First-principles data

[HISS] cubic carbon (No. 227), substitutional N impurity, total magnetic moment 1 μB for q = 0 and 0 μB for q = -1 (remark: from an extrapolated curve; such barriers missed their lab check, and real ones can be far lower): classical activation energy for electron capture at charge 0, from the CC diagram = 0.20 eV
[r2SCAN] monoclinic ZrO2 (P21/c), Cl on O's site, on the O site with 3 Zr neighbours at a mean 2.09 Å, net spin 0 μB at charge +1 and 1 μB at charge 0 (remark: from an extrapolated curve; such barriers missed their lab check, and real ones can be far lower): classical activation energy for electron capture at charge +1, from the CC diagram = 0.08 eV, electron capture barrier from Marcus theory (initial charge state +1) = 0.09 eV
[DD-r²SCAN] hexagonal La2O3 (P-3m1), Cr on La's site, net spin 2 μB at charge +1 and 3 μB at charge 0 (remark: from an extrapolated curve; such barriers missed their lab check, and real ones can be far lower): classical activation energy for electron capture at charge +1, from the CC diagram = 0.24 eV
[r2SCAN] MgO (Fm-3m), Tc on Mg's site, net spin 1 μB at charge 0 and 0 μB at charge -1 (remark: the carrier changes its orbital on the way; from an extrapolated curve; such barriers missed their lab check, and real ones can be far lower): classical thermal barrier for hole capture from the 1D configuration-coordinate model, starting charge state -1 = 2.34 eV